Calculated properties

Au1 P1 S1 Se1 in P1, #1 | HSE12 | theoretical band gap: 0.67 eV
Bi1 Sb3 Se6 in Pm, #6 | rVV10 | lowest optical phonon at the zone centre (negative if imaginary): 41.17 cm⁻¹
Ba2CaPbSe4 in P2/m, on the lattice of Ba2CaPbTe4 | r²SCAN | theoretical smallest direct gap: 2.506 eV
CaLaCd2 in Fm-3m | SevenNet-0 (machine-learned potential) | formation energy: -0.38 eV/atom
Ga1 K2 O4 Y1 in P2/m, #10 | GGA-PBEsol | elastic Debye temperature: 457.7 K
ordered BeGeP$_{1.5}$As$_{0.5}$ in C2, #5 | r²SCAN | theoretical smallest direct gap: 1.452 eV
B1 C1 Ru4 Sc2 Si2 in Amm2, #38 | r²SCAN | density: 7.173 g/cm³ | mean distance to the nearest neighbour: 2.234 Å | lattice constant a: 5.698 Å | lattice constant b: 5.694 Å | lattice constant c: 8.179 Å | mean distance from the Ru site to its 4 nearest neighbours: 2.268 Å
Cu3 Ni1 in Pm$\bar{3}$m, #221 | GGA-PBEsol (remark: without LO-TO splitting) | highest zone-center phonon: 274 cm-1
P2 Sc1 Y2 Zr1 in Immm, #71, under biaxial strain of -0.8% in the (001) plane | HSE (remark: without LO-TO splitting) | highest zone-center phonon: 269 cm-1
Li2SrI4 in C2/m | PET-OMat-S (machine-learned potential) | shear modulus (Hill average): 4.42 GPa | Young's modulus (Hill average): 11.52 GPa | Poisson's ratio (Hill average): 0.302 | longitudinal speed of sound in a polycrystal: 2.095 km/s | transverse speed of sound in a polycrystal: 1.117 km/s | elastic Debye temperature: 108.0 K
Be1 Br5 Cs1 Mg1 in P1, #1 | HSE | density: 3.291 g/cm³ | mean distance to the nearest neighbour: 2.449 Å | lattice constant a: 6.043 Å | lattice constant b: 6.466 Å | lattice constant c: 8.284 Å | mean distance from the Br site to its first shell of neighbours: 2.240 Å
Ag3 P1 S4 in P$\bar{4}$3m, #215, under biaxial strain of +1% in the (111) plane | HSE | lattice constant a: 5.637 Å | density: 4.477 g/cm³ | mean distance to the nearest neighbour: 2.252 Å | shortest distance from Ag to its first shell of neighbours: 2.572 Å | longest distance from Ag to its first shell of neighbours: 2.609 Å | strain normal to the (111) plane: -1.097 %
ordered ZrTe$_{0.75}$Se$_{0.25}$ in I4mm, #107 | SevenNet-l3i5 (machine-learned potential) | shear modulus (Hill average): 19.60 GPa | Young's modulus (Hill average): 49.21 GPa | highest zone-centre vibration of the computed cell: 185.2 cm⁻¹ | energy of mixing from ZrSe and ZrTe in the P4/nmm structure: -3.767 meV/atom | Poisson's ratio (Hill average): 0.255 | longitudinal speed of sound in a polycrystal: 3.028 km/s
Ni1 Ta2 in Fmmm, #69 | HSE (remark: without LO-TO splitting) | highest zone-center phonon: 218 cm-1
Bi2 Cl2 S1 Te1 in P3m1, #156 | DSH | theoretical band gap: 1.85 eV
Cu1 O5 Se2 in C2/c, #15 | HSE06+D3(BJ) (remark: not the ground state) | magnetic moment: 0.12 μB/atom